Simulation summary

Within optB88-vdW//rev-vdW-DF2, F transfer from adsorbed SiClF to the Mo/Si-terminated tetragonal MoSi2(110) surface to give SiCl* and F* (remark: not checked against measurements) is found to have a reaction energy E_rxn, non-interacting separate adsorbates of 0.34 eV.

Within rev-vdW-DF2, the reaction Al(MeCp)I* → AlI* + (MeCp)* on Al-terminated D023-ZrAl3(110) (remark: this method puts whole depositions too far uphill) is found to have a reaction energy E_rxn, non-interacting separate adsorbates of 0.27 eV.

the reaction C6H6* → CHCHCHCHCHCH* on Rh(100) was studied in optB88-vdW//rev-vdW-DF2 (remark: not checked against measurements), where its reaction energy E_rxn, non-interacting separate adsorbates equals 0.82 eV.

the reaction Ti(cyclo[CCHCHCHCHCH])(C6H6)* → Ti(C6H6)* + cyclo[CCHCHCHCHCH]* on Si/Ti-terminated Ti5Si3(0001) was studied in r2SCAN+rVV10//rev-vdW-DF2 (remark: this method puts whole depositions too far uphill; run without spin, with rev-vdW-DF2's change with spin added; the program warned about an electronic state), where its reaction energy E_rxn, non-interacting separate adsorbates equals 0.27 eV.